First-principles data

Pca2₁ HfO$_{2}$, (001) film at +2% biaxial strain, uniform polarization reversal through the tetragonal structure
functional: RPA@r2SCAN on r2SCAN+rVV10 geometries
remark: not checked against measurements; the tetragonal structure is no minimum here, so the path may pass by others
switching barrier: 90.3 meV per formula unit

wurtzite AlN co-doped with Mg (25% of cation sites) and Hf (25% of cation sites), stress-free, one quasi-random Al24Mg12Hf12N48 cell, lowest unconstrained path found for polarization reversal in 48 formula units
functional: HSE06 on r2SCAN+rVV10 geometries
remark: not checked against measurements
switching barrier: 28.7 meV per formula unit

polar orthorhombic (Pca21) HfO2 with Ti on 6.25% of the cation sites, (111) film at -3% biaxial strain, one quasi-random Hf30Ti2O64 cell, lowest unconstrained path found for polarization reversal in 32 formula units
functional: HSE06 on r2SCAN+rVV10 geometries
remark: not checked against measurements; the path passes a structure below both polar states
switching barrier: 18.5 meV per formula unit

polar orthorhombic (Pca21) ZrO2 with Ge on 3.12% of the cation sites and uncompensated vacancies on 1.56% of the O sites, stress-free, one quasi-random Zr31GeO63 cell, uniform polarization reversal with oxygen crossing the cation planes, through Pbcm
functional: r2SCAN+rVV10
remark: not checked against measurements
switching barrier: 125.7 meV per formula unit
energy of the reversed state relative to the start, with the dopants left in place: 0.0 meV per formula unit
spontaneous polarization (half the charge switched along c): 68.4 μC/cm²

Mo-doped polar orthorhombic (Pca2_1) HfO$_{2}$ with Mo on 6.25% of the cation sites and compensating vacancies on 3.12% of the cation sites, stress-free, one quasi-random Hf29Mo2O64 cell, uniform polarization reversal with the polar and spacer layers swapping roles
functional: HSE06 on r2SCAN+rVV10 geometries
remark: not checked against measurements; may be too low, as this method's own top may lie elsewhere; another path to the same state is lower
switching barrier: 32.5 meV per formula unit

wurtzite AlN co-doped with Zn (12.5% of cation sites) and Mo (4.17% of cation sites), stress-free, one quasi-random Al40Zn6Mo2N48 cell, uniform polarization reversal through the layered hexagonal structure
functional: PBEsol
remark: not checked against measurements; a structure has almost no gap, so the k-mesh may be too coarse
switching barrier: 157.7 meV per formula unit
energy of the reversed state relative to the start, with the dopants left in place: 4.5 meV per formula unit

wurtzite GaN with Lu on 16.7% of the cation sites, (0001) film at +3% biaxial strain, one quasi-random Ga40Lu8N48 cell, uniform polarization reversal through the layered hexagonal structure
functional: HSE06 on r2SCAN+rVV10 geometries
remark: not checked against measurements
switching barrier: 332.5 meV per formula unit

wurtzite Al$_{0.67}$Sc$_{0.33}$N containing 8.33 at.% lanthanum relative to total cations, (0001) film at -2% biaxial strain, one quasi-random Al28Sc16La4N48 cell, uniform polarization reversal through the layered hexagonal structure
functional: PBEsol
remark: not checked against measurements
switching barrier: 375.5 meV per formula unit
energy of the reversed state relative to the start, with the dopants left in place: 11.4 meV per formula unit
spontaneous polarization (half the charge switched along c): 115.0 μC/cm²

polar o-Hf$_{0.5}$Zr$_{0.5}$O$_{2}$ with 6.25% of the cations replaced by Sr and 3.12% of the O sites left vacant as compensation, stress-free, one quasi-random Hf15Zr15Sr2O62 cell, uniform polarization reversal with oxygen crossing the cation planes, through Pbcm
functional: PBEsol
remark: not checked against measurements
switching barrier: 131.1 meV per formula unit
energy of the reversed state relative to the start, with the dopants left in place: 0.6 meV per formula unit
spontaneous polarization (half the charge switched along c): 62.5 μC/cm²

polar o-ZrO$_{2}$ with 3.12% of the cations replaced by Ca and 1.56% of the O sites left vacant as compensation, (111) film at +3% biaxial strain, one quasi-random Zr31CaO63 cell, lowest unconstrained path found for polarization reversal in 32 formula units
functional: r2SCAN+rVV10
remark: not checked against measurements
switching barrier: 11.5 meV per formula unit

HfO$_{2}$ (polar orthorhombic, Pca2_1) with Zr on 75% of cation sites, dopants filling adjacent cation planes in turn, the planes perpendicular to the orthorhombic c axis of the polar phase, stress-free, Zr24Hf8O64 cell, lowest unconstrained path found for polarization reversal in 32 formula units
functional: PBEsol
remark: not checked against measurements; its saddle is one of uniform reversal
switching barrier: 49.4 meV per formula unit

polar orthorhombic Hf$_{0.5}$Zr$_{0.5}$O$_{2}$ (space group 29) with a cation-site Ce fraction of 6.25%, (001) film at 0% biaxial strain, one quasi-random Hf15Zr15Ce2O64 cell, uniform polarization reversal with oxygen crossing the cation planes, through Pbcm
functional: r2SCAN+rVV10
remark: not checked against measurements
switching barrier: 148.6 meV per formula unit
energy of the reversed state relative to the start, with the dopants left in place: 0.0 meV per formula unit
spontaneous polarization (half the charge switched along c): 68.7 μC/cm²

polar o-Hf$_{0.5}$Zr$_{0.5}$O$_{2}$ with 18.8% of the cations replaced by Sb and 4.69% of the O sites left vacant as compensation, stress-free, one quasi-random Hf13Zr13Sb6O61 cell, uniform polarization reversal with oxygen crossing the cation planes, through Pbcm
functional: r²SCAN
remark: not checked against measurements
switching barrier: 179.9 meV per formula unit
energy of the reversed state relative to the start, with the dopants left in place: 63.4 meV per formula unit
spontaneous polarization (half the charge switched along c): 74.8 μC/cm²

wurtzite AlN containing 25 at.% scandium relative to total cations, (0001) film at +2% biaxial strain, one quasi-random Al36Sc12N48 cell, lowest unconstrained path found for polarization reversal in 48 formula units
functional: r²SCAN
remark: not checked against measurements
switching barrier: 63.3 meV per formula unit

polar o-ZrO$_{2}$ with 6.25% of the cations replaced by Sc and 1.56% of the O sites left vacant as compensation, (111) film at -2% biaxial strain, one quasi-random Zr30Sc2O63 cell, lowest unconstrained path found for polarization reversal in 32 formula units
functional: PBEsol
remark: not checked against measurements; its saddle is one of uniform reversal
switching barrier: 16.3 meV per formula unit

polar orthorhombic (Pca21) Hf0.5Zr0.5O2 with Y on 12.5% of the cation sites and Nb on 12.5% of the cation sites, stress-free, one quasi-random Hf12Zr12Y4Nb4O64 cell, uniform polarization reversal through the tetragonal structure
functional: r2SCAN+rVV10
remark: not checked against measurements
switching barrier: 33.9 meV per formula unit
energy of the reversed state relative to the start, with the dopants left in place: -4.0 meV per formula unit
spontaneous polarization (half the charge switched along c): 53.0 μC/cm²